Simulation summary

| formula | space group | functional | superconducting temperature by isotropic Eliashberg theory [K] |
|---|---|---|---|
| tetragonal Zr2Nb4Pb | I4/mmm | isotropic Eliashberg theory in r²SCAN | 7.1 |